Computed values

Task: estimate the r2SCAN+rVV10 result for SnAg2BaSe2S2 (C2).
Answer: electron effective mass along c 0.21 m0, electron effective mass perpendicular to the bc plane 0.30 m0 and b-axis electron effective mass 0.46 m0